Compound & Space group & System & Method & Remark & Result \\
\hline
Zr3GaC & Cmcm & - & MACE-MPA-0 (machine-learned potential) & without LO-TO splitting & highest phonon wavenumber at q = 0 (without LO–TO splitting) 408 cm^-1 \\
C$_9$H$_9$ClN$_2$O$_2$ & P$\bar{1}$, no. 2 & +0.8% (001) biaxial strain & OFR2 & - & calculated smallest direct gap 2.546 eV \\
Hg4SnS4Te & R3m & - & HSE06 & - & calculated E$_g$ 0.00 eV \\
Rb$_3$SbSeTe$_3$ & R3m, no. 160 & - & r2SCAN & - & hole effective mass (harmonic mean over directions) 1.091 m_e; elastic constant C$_{11}$ 15.80 GPa; elastic constant C$_{12}$ 8.90 GPa; elastic constant C$_{13}$ 7.84 GPa; elastic constant C$_{33}$ 22.22 GPa \\
AlIn$_2$MgSn$_2$ & Ibam, no. 72 & - & PET-OMat-S (machine-learned potential) & - & G$_H$ 7.62 GPa; polycrystalline Young's modulus (Hill) 21.46 GPa; Hill-averaged Poisson ratio 0.408; speed of sound (longitudinal, polycrystalline) 2.999 km/s; transverse sound velocity v$_t$ of the polycrystalline aggregate 1.184 km/s; Debye temperature derived from elastic moduli 134.2 K \\
GeMg$_2$Se$_4$ & Fd$\bar{3}$m, no. 227 & - & PBEsol & - & G$_H$ 22.21 GPa; polycrystalline Young's modulus (Hill) 59.26 GPa; elastic constant C$_{11}$ 82.04 GPa; elastic constant C$_{12}$ 48.48 GPa; elastic constant C$_{44}$ 26.79 GPa; Hill-averaged Poisson ratio 0.335 \\
Li2HfF6 & P-31m & at 3 GPa & PBEsol & without LO-TO splitting & highest phonon wavenumber at q = 0 (without LO–TO splitting) 596 cm^-1 \\
AgCa$_2$CeS$_4$ & P2/m, no. 10 & - & MACE-MPA-0 (machine-learned potential) & - & lowest optical-branch frequency at the BZ center (negative for an imaginary mode) 19.98 cm^-1 \\
Ag$_2$CuF$_8$Sr & I$\bar{4}$, no. 82 & - & r2SCAN & - & magnetic moment per atom 0.08 Bohr magnetons per atom \\
Y5Ga3 & P63/mcm & - & PBEsol & - & density of states N(E) averaged over approximately E$_F$ ± 0.4 eV 1.196 states/eV per atom \\
AlInNbZr & P4mm, no. 99 & - & PET-OMAD-S (machine-learned potential) & - & elastic constant C$_{44}$ 91.12 GPa; Hill-averaged Poisson ratio 0.339; speed of sound (longitudinal, polycrystalline) 4.915 km/s; transverse sound velocity v$_t$ of the polycrystalline aggregate 2.425 km/s; Debye temperature derived from elastic moduli 305.1 K \\
Fe7Co2Al3 & Immm & Immm order with 33% unlike pairs & r2SCAN & - & density of states N(E) averaged over approximately E$_F$ ± 0.4 eV 0.637 states/eV per atom; spin polarization near the Fermi level -42.26 %; maximum local spin moment 2.702 μ_B \\